Computed values

1. InGaZnO4 with an amorphous structure, O atom (neighbours Zn at 1.94 Å (which has 4 O), Zn at 1.95 Å (4 O), Zn at 2.06 Å (5 O), In at 2.51 Å (6 O); 3.32 Å from the defect) at an O vacancy (charge 0; the missing O was bonded to 2 In and 2 Zn; nearest metals In at 1.7 Å, Zn at 1.8 Å, In at 2.4 Å, Ga at 3.0 Å and Zn at 3.5 Å): DFT (r2SCAN) (remark: such values missed their lab check; a learned potential made the glass; includes a lasting rearrangement of the glass) quadrupole coupling C_Q of ¹⁷O 3.97 MHz, field-gradient asymmetry η 0.16